DFT results

r2SCAN+rVV10 gives monoclinic Na2ZrSb2Se6 (No. 12) a conduction-band effective mass of 0.98 m₀.
r2SCAN predicts that hexagonal TiNbSi (No. 189) has an average net Bader charge per Ti atom of 1.16 e, an average net Bader charge per Nb atom of 0.60 e and an average net Bader charge per Si atom of -1.76 e.
r2SCAN+rVV10 predicts that orthorhombic TiNiBi (No. 51) has a theoretical electronic band gap of 0.0 eV.
r2SCAN predicts that tetragonal ScNbRu2 (No. 123) has a N(E_F) of 0.25 per eV per atom.
r2SCAN gives orthorhombic Ca2Ru2Rh3B4 (No. 69) a bulk modulus B of 163 GPa.
r2SCAN predicts that orthorhombic La4FeSn8 (No. 25) has a magnitude of m_s(Fe) with SOC of 2.68 Bohr magnetons.
r2SCAN predicts that cubic Co2ZnAl (No. 225) has an imaginary part of the interband dielectric function at 0.5 eV of 42, an imaginary part of the interband dielectric function at 0.75 eV of 35, an imaginary part of the interband dielectric function at 1 eV of 30, an imaginary part of the interband dielectric function at 1.25 eV of 30, an imaginary part of the interband dielectric function at 1.5 eV of 23 and an imaginary part of the interband dielectric function at 2 eV of 16.
r2SCAN gives hexagonal Ti4GeC2Bi (No. 187) an optical reflectivity R at 450 nm of 44 %, an optical reflectivity R at 550 nm of 49 %, an optical reflectivity R at 633 nm of 53 % and an optical reflectivity R at 650 nm of 53 %.
HSE06 predicts that monoclinic AgFeMo2O8 (No. 15) has a theoretical smallest direct band-gap energy E_g,dir of 2.90 eV.
r2SCAN+rVV10 gives monoclinic RbNbSBr4 (No. 5) a m*_DOS (electrons) of 2.3 m₀, an effective density of states in the conduction band at room temperature of 8.6e+19 cm^-3, an energy difference between the first and second conduction bands of 0.63 eV, a valence-band hole effective mass of 2.6 m₀, a hole density-of-states effective mass of 6.2 m₀ and a N_V (300 K) of 3.9e+20 cm^-3.
r2SCAN predicts that CeMnIrSi2 (I-4m2) has an atomic volume of 17 Å3/atom.
HSE06 predicts that monoclinic Sr4CrMoO8 (No. 12) has a largest unsigned sphere-projected magnetic moment among chromium sites of 2.35 Bohr magnetons and a largest unsigned sphere-projected magnetic moment among molybdenum sites of 0.48 Bohr magnetons.
r2SCAN gives monoclinic Ti4C2O (No. 12) (remark: metallic, and in good metals electrons carry most of the heat) a bulk-to-shear modulus ratio of 1.60, a longitudinal elastic wave velocity (v_l) of 8.53 km s⁻¹, a shear wave velocity of 4.98 km s⁻¹, a mean acoustic wave velocity of 5.52 km s⁻¹, a Debye temperature θ_D of 732 K and a theoretical minimum κ_L of 2.0 W/mK.
r2SCAN shifted to the HSE06 gap gives monoclinic Al10Si2O19 (No. 6) a refractive index at 589 nm in a direction 21° from the a axis of 1.60, a refractive index (589 nm, 21° from c) of 1.61 and an index of refraction for b-polarized light (589 nm) of 1.62.
HSE06 gives monoclinic Sn2(OH)2Cl6·5H2O (No. 15) a theoretical electronic band gap of 5.0 eV.
r2SCAN gives monoclinic Ba5In2Sn5 (No. 12) a DOS at the Fermi level (SOC included) of 0.19 per eV per atom.